PBEsol predicts that Mg2Hf3ZrIn2 in Fmmm has a density of states within about 0.4 eV of the Fermi level of 0.812 states/eV per atom, a shear modulus (Hill average) of 44.59 GPa, a Young's modulus (Hill average) of 115.1 GPa, an energy of mixing from MgZr2In and MgHf2In in the P4/mmm structure of -1.310 meV/atom, a Poisson's ratio (Hill average) of 0.291 and a longitudinal speed of sound in a polycrystal of 4.091 km/s.